Computed values

The (10-10) surface of Hf2SnN MAX phase (P63/mmc) was studied in PBEsol, where its electron work function equals 3.44 eV. lithium chromium titanium oxide (Imma) was studied in HSE06, where its calculated bandgap energy equals 3.45 eV. the (02-21) HfNi6Si4 surface (R-3m) was studied in r2SCAN, where its surface energy γ equals 1.92 J m-2. Within r2SCAN, averaged at 300 K, In2SeS (R3m) is found to have a mean hole effective mass mh* of 0.35 m_0. Within r2SCAN+rVV10, the (001) surface of Cu2HgGeTe3S (Cm) is found to have a surface energy γ of 0.46 J m-2. Ag2MgSiSe4 (I-4) was studied in r2SCAN+rVV10, where its theoretical density equals 4.90 g/cm3, its energy above the lowest-energy combination of other phases equals 33 meV per atom and its cohesive energy per atom equals 3.57 eV atom⁻¹. Within the study of doping limits (r2SCAN, against HSE06's band edges), Hg3BeSe4 (I-42m) is found to have an n-type doping limit (E_CBM − EF) of -0.45 eV and a p-type dopability limit above the valence band edge of -0.05 eV. Within r2SCAN, Ba2Cu5Si4 (C2/m) is found to have a calculated bandgap energy of 0.00 eV. the (10-12) CsAsTeO6 surface (P312) was studied in r2SCAN, where its surface energy γ equals 0.49 J m-2. Within r2SCAN, Sr7Al16GeSi16O64 (P1) is found to have a magnetization M of 0.00 μB/atom. Pd7Te (Fm-3m) was studied in r2SCAN, where its shear elastic modulus equals 26 GPa and its tensile modulus equals 73 GPa. Within a learned potential, on slabs that it relaxed and DFT didn't, Ba2Ta15O32 (R-3) is found to have a ⟨γ⟩_Wulff (MLIP-relaxed slabs, not DFT-relaxed) of 1.50 J m-2, a percentage area of the dominant form in the equilibrium habit, from slabs optimised with a machine-learned interatomic potential and not DFT of 27 %, a flatness of the Wulff construction from slabs optimized with a machine-learned interatomic potential and not with DFT of 1.49, a Wulff shape elongation (MLIP-relaxed slabs, no DFT relaxation) of 1 and a Wulff particle sphericity Ψ (surface slabs relaxed by a machine-learning force field, not DFT) of 0.93. Ti5O8 (P1) was studied in r2SCAN (remark: the magnetic order is undecided), where its maximum local moment m_max equals 0.08 Bohr magnetons, its μ_0M_s equals 0.01 T, its magnitude of the spin polarization at the Fermi level equals 1 % and its min(E_non-FM) − EFM equals 0.0 meV per magnetic atom. Within RPA, on RPBE's structures, the (0 1 0) Zr2ZnN surface (Cmcm) (sites: 1) is found to have a RPA adsorption energy of H of -0.70 eV. monoclinic LiYO2 was studied in an optimally tuned hybrid (PBE-based), where its tuned SR EXX fraction equals 28.4 % and its WF spread Ω for the orbital used to tune the hybrid equals 1.14 Å². Within r2SCAN, the (1 0 -1) Hg12Cd11VO24 surface (C2/m) is found to have a surface energy γ of 0.76 J m-2.